Formula & Space group & Case & Method & Remark & Result \\
\hline
RuPdSi$_2$ & No. 4 & (001) surface, slab thickness = 4.7 Å & PBE & doubtful: the gap is so narrow that the bands may be crossed or inverted & theoretical band gap E$_g$ 0.11 eV \\
ZrTiGe$_2$Si$_2$ & No. 5 & (100) surface, slab thickness = 8.8 Å & PBE & - & E$_{vac}$ − E$_F$ 4.05 eV \\
Ga2NP & R3m & neutral P interstitial, 28-atom cell & PBE & - & largest displacement magnitude among host-lattice atoms 0.981 Å \\
delta-hafnium mononitride & - & (001) surface, slab thickness = 9.1 Å & PBE & - & electronic DOS in a window of about ±0.2 eV centered on the Fermi energy 0.443 states/eV per atom \\
Sc4AlN5 & I4/mmm & (110) surface, 8.8 Å film & PBEsol & - & electron affinity χ 3.28 eV \\
Cd$_3$SeS$_2$ & No. 44 & $\mathrm{As_{S}}$, sublattice concentration 1/10 & r2SCAN & doubtful & cell spin magnetic moment 0.252 μ_B; largest atomic spin magnetic moment 0.057 μ_B \\
Ni$_3$Al$_4$ & No. 12 & - & PBE & - & a 11.40 Å; b-axis lattice constant 3.885 Å; lattice parameter c 4.809 Å; crystal density 4.650 g/cc; mean nearest-neighbor separation 2.420 Å; angle between the a and c axes of the conventional cell 107.8 ° \\
thallium bismuth diselenide (TlBiSe$_2$) & No. 166 & (11$\bar{2}$0) surface, slab thickness = 10.8 Å & PBEsol & doubtful: it includes the strain energy of another functional's geometry & surface energy per unit area 0.48 J m-2 \\
D019 Zr$_3$Al & - & (0001) surface, slab thickness = 7.5 Å & PBEsol & - & E$_{vac}$ − E$_F$ 4.00 eV \\
RbCuTe & No. 129 & $\mathrm{Zn_{Cu}}$, 12.5% Zn doping, +1% biaxial strain in the (001) plane & PBE & - & a 4.769 Å; lattice parameter c 8.079 Å; mean dopant-site bond length (CN = 4) 2.797 Å; change in average atomic volume 0.182 % \\
La2BrCl5 & Pm & - & PBE & doubtful: it includes the strain energy of another functional's geometry & formation energy per atom -2.40 eV/atom \\
BiSbSe2Te & - & sheet & PBE & - & ionization potential 5.33 eV \\